- C26H34N4 [P-1, No. 2], at a pressure of 3 GPa: PBEsol+D3(BJ) calculated energy band gap 1.46 eV